DFT results

crystal & space group & functional & remark & mixing energy relative to RhAsS and RhAsSe in the Pmn21 structure [meV atom⁻¹] \\
\hline
monoclinic As4Rh4SSe3 & Cm & HSE06 & doubtful: it includes the strain energy of another functional's geometry & 7.599 \\